{"compound": "Al2InN3", "space_group": "P3m1", "system": "+1.5% uniaxial strain along [0001]", "method": "DFT (r2SCAN)", "cell length a [Å]": 3.217, "length of lattice vector c [Å]": 8.145, "ρ [g/cm^3]": 4.794, "average nearest-neighbor distance [Å]": 1.929, "shortest Al–X distance (X in the first shell) [Å]": 1.867, "longest Al–neighbour distance in the first coordination sphere [Å]": 1.959}
{"compound": "GaCdZn2Sr", "space_group": "I4mm", "method": "DFT (r2SCAN)", "c-axis resistivity scaling figure of merit (ρ_0λ) [10⁻¹⁶ Ω m²]": 13.92}
{"compound": "Cd2MgTe3", "space_group": "Cmc2_1", "system": "-1.5% uniaxial strain along [001]", "method": "TM", "energy relative to the unstrained structure [meV per atom]": 1.194, "uniaxial stress (+ tensile, − compressive) [GPa]": -0.686}
{"compound": "Mo4C3Si", "space_group": "Pmm2", "method": "rev-vdW-DF2", "mean density of states in a window of roughly ±0.2 eV centred on E_F [states/eV per atom]": 0.351}
{"compound": "YPdAs", "space_group": "F-43m", "method": "PET-OMAD-S+D3(BJ) (machine-learned potential)", "cell volume per atom [Å3/atom]": 20}
{"compound": "Sr2RuGaN", "space_group": "P4/mmm", "method": "DFT (LDA)", "cell volume per atom [Å3/atom]": 21}
{"compound": "NSe2O", "space_group": "P-1", "method": "rVV10", "remark": "doubtful: two programs disagree under rVV10", "cell volume per atom [Å3/atom]": 19}
{"compound": "rocksalt tin arsenide", "system": "at 3 GPa", "method": "PBEsol+SOC", "mean density of states in a window of roughly ±0.2 eV centred on E_F [states/eV per atom]": 0.302, "⟨v_F⟩ [10⁵ m/s]": 15.34}
{"compound": "ZrCo2Ge2", "space_group": "I4/mmm", "system": "-0.8% biaxial strain in the (110) plane", "method": "DFT (PBEsol)", "min. optical phonon freq. at Γ (imag. as negative) [cm-1]": 148.1}
{"compound": "STO", "space_group": "P2_1/m", "system": "-3% uniaxial strain along [001]", "method": "DFT (r2SCAN)", "longest Ti–neighbour distance in the first coordination sphere [Å]": 2.018}
{"compound": "Al2CuSc3", "space_group": "P4/mmm", "method": "HISS", "remark": "without LO-TO splitting", "highest optical phonon frequency at Γ [cm-1]": 295}
{"compound": "NiCu2ScB", "space_group": "P4/mmm", "method": "hybrid DFT (HSE06)", "calculated band gap [eV]": 0.0}
{"compound": "MgNaSb", "space_group": "F-43m", "method": "DFT (PBEsol)", "min. optical phonon freq. at Γ (imag. as negative) [cm-1]": 179.8, "n_e − n_o": 0.000}
{"compound": "ordered Ti0.25Hf0.75", "space_group": "P4/mmm", "method": "DFT (r2SCAN)", "cell volume per atom [Å3/atom]": 21}
{"compound": "Li4OBr2", "space_group": "I4/mmm", "method": "DFT (LDA)", "min. optical phonon freq. at Γ (imag. as negative) [cm-1]": 92.34, "relative permittivity ε_r (electronic contribution, averaged over directions)": 3.665, "orientationally averaged refractive index in the long-wavelength limit": 1.914, "n_e − n_o": 0.003}
{"compound": "ZnNiPtHf", "space_group": "F-43m", "system": "+1% biaxial strain in the (111) plane", "method": "HSE12+SOC", "cell volume per atom [Å3/atom]": 15}